Task: estimate the RPBE//rev-vdW-DF2 result for atomic H adsorbed on Ru(0001) precovered with 2.5 chd per nm² (1.59 nm² cell, chd: 1,3-cyclohexadiene) (remark: the same calculation in rev-vdW-DF2 missed its lab check on clean surfaces; the clean surface's cell may differ in width).
Answer: change in adsorption energy from the clean surface (positive if weaker) 0.15 eV

Q: What does optB88-vdW//rev-vdW-DF2 give for C$_{6}$H$_{6}$ on the (110) surface of molybdenum precovered with 11.4 oxygen atoms per nm² (cell cross-section 1.75 nm^2) (remark: the same calculation in rev-vdW-DF2 missed its lab check on clean surfaces; the layer has a lower arrangement that the search missed; the clean surface's cell may differ in width)?
A: The change in adsorption energy from the clean surface (positive if weaker) is 1.42 eV.